{"formula": "In4Br3Cl", "sg": "Cm", "xc": "HSE06", "hole mass (harmonic mean over directions) [m_e]": 0.385, "shear modulus (Hill average) [GPa]": 5.84, "Young's modulus (Hill average) [GPa]": 14.77, "highest zone-centre vibration of the computed cell [cm⁻¹]": 124.5, "energy of mixing from InCl and InBr in the Cmcm structure [meV/atom]": 2.472, "Poisson's ratio (Hill average)": 0.266}
{"formula": "Cs2Rb2K3NaS4", "sg": "Fmm2", "xc": "LDA", "hole mass (harmonic mean over directions) [m_e]": 1.520, "energy of mixing from CsRbNa2S2 and CsRbK2S2 in the P4mm structure [meV/atom]": 10.58}